DFT results

Crystal; Space group; System; Theory; Remark; Result
orthorhombic Cd₃SeTe₂; Imm2, #44; -; DFT (PBE); -; "unit cell dimension a 4.572 Å; unit cell dimension b 13.71 Å; length of lattice vector c 6.444 Å; theoretical density 5.521 g/cc; average nearest-neighbor distance ⟨d_NN⟩ 2.741 Å; smallest interatomic separation 2.683 Å"
SrPbCl4; R-3m; -; PBE0@PBE; -; calculated lowest direct band-gap energy E_dir 5.990 eV
monoclinic FeNiB₂(010) surface; P2₁/m, #11; 6.0 Å thick film; DFT (PBEsol); doubtful; "average nearest-neighbor distance ⟨d_NN⟩ 1.913 Å; height difference between the highest and lowest nuclei in the film 4.436 Å; smallest interatomic separation 1.755 Å"
monoclinic GeSiP₂(010) surface; Cm, #8; 8.6 Å thick film; BLYP; -; electronic density of states near the Fermi level (within about 0.2 eV) 0.247 states/eV per atom